First-principles data

Compound	Symmetry	System	Theory	Remark	Result
CoO₄Ti₂	Fd-3m	-	DFT-LDA	-	density of states within about 0.4 eV of the Fermi energy 0.869 states/eV per atom; electron spin polarization in an energy window around E_F -57.65 %; largest local magnetic moment (spin contribution) 1.961 Bohr magnetons
Cu₃Pd₇	C2	-	PET-OMat-S (machine-learned potential)	without LO-TO splitting	maximum zone-center phonon frequency (no LO-TO splitting) 225 1/cm
GeSiO4	C2	-1.5% uniaxial strain along [100]	DFT (PBE)	-	lattice parameter along the a axis 8.906 Å; cell parameter along the b axis 5.061 Å; c lattice constant 9.072 Å; density 2.880 g/cm³; mean nearest-neighbor separation 1.677 Å; shortest Si–neighbor distance in the first coordination shell 1.644 Å
C₂Si₂SnV	P3m1	-	DFT (PBEsol)	doubtful	electron spin polarization in an energy window around E_F 61.10 %